- (110) face of silicon capped with hydrogen atoms, reaction PH3(g) + H* → PH2* + H2(g) (exchange with a surface group; the two bonds swap partners) at a surface Si atom, surface cell area 1.25 nm²: r2SCAN+rVV10 zero-point correction to the activation barrier (from the adsorbed state) -0.08 eV, zero-point correction to the transition-state energy (relative to the separated reactants) -0.05 eV, zero-point correction to the adsorption energy before reaction 0.03 eV, zero-point correction to the reaction energy (from the separated reactants to the separated products) -0.10 eV
- amorphous SiO2 with 4.1 OH per nm², reaction O-H* + SiH2I2 → O-SiH2I* + HI (first ligand exchange), 1.45 nm² cell: r2SCAN+rVV10 (remark: one patch of a glass that a learned potential made) zero-point correction to the activation barrier (from the adsorbed state) -0.01 eV, zero-point correction to the transition-state energy (relative to the separated reactants) 0.00 eV, zero-point correction to the adsorption energy before reaction 0.01 eV, zero-point correction to the reaction energy (from the separated reactants to the separated products) -0.13 eV
- otherwise clean Si(001)-2×1, with its top layer of Ge, reaction SiH2* → SiH* + H* (decomposition of an adsorbed fragment; the group's H moves to a surface Ge atom that is two bonds from its site) bridging the two atoms of one dimer (Ge and Ge), 2.36 nm² cell: r2SCAN+rVV10 zero-point correction to the activation barrier -0.10 eV